Task: estimate the r2SCAN result for a neutral native tin interstitial in SnCaN2 [I-42d, no. 122] (32-atom supercell).
Answer: greatest distance moved by any host atom 1.194 Å

Q: What does r2SCAN+rVV10 give for Cu3Ni2Y2 [C2/m, no. 12]?
A: The E_form is -0.23 eV atom⁻¹.

Q: What does HISS give for Mo5Ti2Ta [P42/mmc, no. 131]?
A: The calculated VBM–CBM gap is 0.00 eV.

Q: What does r2SCAN give for a Hg4CdTe5(100) slab [Imm2, no. 44] (film thickness 9.2 Å)?
A: The mean nearest-neighbour distance is 2.772 Å, the slab thickness between the outermost nuclei is 7.553 Å and the shortest interatomic distance is 2.760 Å.

Task: estimate the r2SCAN+SOC result for a gallium-for-aluminum substitution in Al2CuRh3 [P4/mmm, no. 123] (on 1 of 8 sublattice sites).
Answer: electronic DOS in a window of about ±0.4 eV centered on the Fermi energy 0.547 states/eV per atom

Q: What does PBEsol give for HfSr6O8 [Fm-3m, no. 225]?
A: The volume is 17.1 Å³ per atom.

Task: estimate the r2SCAN result for a BeLiAs(11-20) slab [P63mc, no. 186] (film thickness 5.8 Å).
Answer: E_vac − E_CBM 3.75 eV

Task: estimate the r2SCAN result for a neutral P vacancy (site 2 of 2) in MgP2 [Pna21] (48-atom cell).
Answer: greatest distance moved by any host atom 0.535 Å

Task: estimate the LDA result for NbRhSb [F-43m] (remark: doubtful: it includes the strain energy of another functional's geometry).
Answer: E_form -0.29 eV atom⁻¹

Q: What does DD-r2SCANH give for Co substituting for Cd in chalcopyrite CdSnP2 [I-42d] (1 in 8)?
A: The calculated widest gap in the density of states around E_F is 1.270 eV, the calculated energy of the lowest unoccupied state relative to the highest occupied state is 1.270 eV, the net magnetic moment of the simulation cell (spin only) is 3 Bohr magnetons and the largest local magnetic moment (spin contribution) is 2.455 Bohr magnetons.
Measurements on undoped CdSnP2 (chalcopyrite, I-42d) find a band gap of 1.17 eV.

Task: estimate the r2SCAN result for a CrSrF6(11-20) slab [R-3m, no. 166] (film thickness 10.7 Å).
Answer: ionization potential (IP) 8.05 eV

Task: estimate the PET-OMat-S (machine-learned potential) result for a neutral Co vacancy (site 3 of 3) in Fe13Co3 [P4/mmm] (32-atom cell, Co-rich).
Answer: formation energy 2.22 eV

Task: estimate the HSE06 result for a rhodium-for-calcium substitution in powellite (MoCaO4) (on 1 of 8 sublattice sites).
Answer: substitutional energy 7.70 eV

Task: estimate the BEEF-vdW result for CaSr5 [P-62m, no. 189].
Answer: volume 53.9 Å³ per atom

Task: estimate the HSE06 result for a NiIr3(100) slab [I4/mmm, no. 139] (film thickness 5.6 Å).
Answer: work function φ 5.33 eV

Task: estimate the LDA result for an In5Rh2(110) slab [C2/m, no. 12] (film thickness 11.1 Å).
Answer: work function φ 4.28 eV

Task: estimate the PBEsol result for Al substituting for As (4-fold site) in YCuAs2 [C2/m] (1 in 16) (remark: doubtful: the cells may differ in a second way, such as a distortion that only some of them made, so their differences needn't come from the stated change).
Answer: electronic DOS in a window of about ±0.4 eV centered on the Fermi energy 0.283 states/eV per atom

Task: estimate the PBEsol result for a neutral mercury monovacancy (next to 2 S and 2 Te) in Hg2Cd2STe3 [P1, no. 1] (vs. pure elements, 32 atoms/cell).
Answer: formation energy 1.82 eV

Task: estimate the AM05 result for a Cu2YLaSi2(11-20) slab [P-3m1, no. 164] (film thickness 4.1 Å) (remark: doubtful: it includes the strain energy of another functional's geometry).
Answer: surface energy σ 1.53 J/m2

Q: What does BLYP give for CaFeGe2O6 [C2/c]?
A: The magnetic moment per atom is 0.40 μ_B/atom.

Task: estimate the PBEsol result for Co substituting for Pd (12-fold site) in Pd5InSb [P4/mmm] (1 in 20).
Answer: substitutional energy 1.59 eV

Task: estimate the r2SCAN result for Co3Ir6Sc2Zr [C2/m, no. 12].
Answer: average distance between Zr and its 12 nearest neighbours 2.765 Å and average distance between Sc and its 12 nearest neighbours 2.755 Å

Q: What does r2SCAN give for a neutral Zn vacancy in Sr2Rh3Zn [R-3m] (24-atom cell)?
A: The electronic DOS in a window of about ±0.4 eV centered on the Fermi energy is 0.948 states/eV per atom.

Q: What does PBEsol give for Ti substituting for Zr (site 3 of 3) in HfZr5P6 [C2/m] (1 in 15)?
A: The electronic DOS in a window of about ±0.4 eV centered on the Fermi energy is 0.510 states/eV per atom.